Relaxed structures from a DFT study of the aqueous cleavage of the Si-O bond of Si(C3H7)(OH)2-OSiH3 (a cluster model of a low-k film or a silane's monolayer) by water (helped by H3PO4); 3 further explicit waters

They can include metastable forms and fragments. Learned potentials proposed many of the starting structures.

An intermediate (3 C, 23 H, 11 O, 1 P and 2 Si atoms, singlet), relaxed in B3LYP-D4 in a continuum of water:
40
pbc="F F F"
C -2.547 -3.508 -1.086
C -1.383 -2.692 -0.525
C -1.635 -1.173 -0.58
Si -0.169 -0.181 0.02
O 1.082 -0.912 0.867
O -0.237 1.507 0.026
O 0.76 -0.155 -1.481
Si 0.378 -0.266 -3.083
O 2.648 0.783 2.496
O 3.972 3.235 -1.723
P 3.027 2.459 -0.719
O 3.093 0.939 -1.113
O 1.582 2.962 -1.062
O 3.49 2.72 0.664
O -1.015 -0.123 1.835
O 0.272 1.306 3.664
O -3.532 0.817 1.896
H -2.348 -4.591 -1.027
H -2.732 -3.256 -2.144
H -3.477 -3.304 -0.529
H -0.462 -2.938 -1.081
H -1.191 -2.991 0.52
H -1.87 -0.881 -1.619
H -2.538 -0.93 0
H 1.778 -1.254 0.287
H -0.643 1.934 0.795
H -0.721 0.667 -3.436
H -0.03 -1.646 -3.438
H 1.594 0.099 -3.848
H 2.176 0.154 1.909
H 2.964 1.493 1.893
H 3.775 3.109 -2.668
H 2.204 0.479 -1.284
H 0.825 2.423 -0.639
H -1.959 0.193 1.866
H -0.53 0.375 2.56
H 0.266 0.927 4.557
H 1.205 1.201 3.338
H -4.061 0.429 1.18
H -4.015 0.592 2.707

The products' complex (3 C, 23 H, 11 O, 1 P and 2 Si atoms, singlet), relaxed in B3LYP-D4 in a continuum of water:
40
pbc="F F F"
C -0.53 4.249 1.295
C -0.053 4.501 -0.137
C 0.957 3.461 -0.66
Si 0.378 1.703 -0.733
O 1.387 0.872 -1.717
O -1.205 1.593 -1.234
O 2.03 -1.019 1.257
Si 3.577 -1.275 0.718
O -2.374 -5.524 1.586
O -1.995 -3.014 2.082
P -1.438 -2.118 0.932
O -0.052 -2.469 0.478
O -2.492 -2.236 -0.22
O -1.526 -0.685 1.563
O 0.728 -1.739 -2.04
O 0.318 0.944 0.74
O -1.883 -0.898 -2.31
H -1.097 3.308 1.378
H -1.188 5.062 1.642
H 0.322 4.184 1.992
H 0.41 5.501 -0.193
H -0.926 4.535 -0.812
H 1.28 3.734 -1.681
H 1.874 3.477 -0.043
H 1.222 -0.096 -1.855
H -1.549 2.297 -1.807
H 3.591 -1.637 -0.72
H 4.306 -0.005 0.932
H 4.228 -2.362 1.491
H -1.559 -5.97 1.304
H -2.993 -5.648 0.848
H -2.13 -3.999 1.862
H 1.301 -1.653 1.008
H -2.274 -1.701 -1.078
H 0.515 -2.105 -1.147
H 1.319 -2.377 -2.467
H 1.08 0.345 0.969
H -0.85 -0.011 1.221
H -1.736 0.017 -1.978
H -0.972 -1.239 -2.462
